First-principles data

HISS run on C interstitial near the SiO2/4H-SiC(1-100) interface, depth 1.0 Å in amorphous SiO2 measured from interface 1, bonds to 1 C and 1 O in the +2 charge state and to 1 O in the -2 state (remark: one site in one model; includes a wider rearrangement of the stack; its rebonding leaves an atom further out short of a bond; the same calculation in HSE06 missed its lab check) finished: transition level above valence band of 4H-SiC (+1/0) = 1.95 eV, transition level above valence band of 4H-SiC (0/-1) = 3.05 eV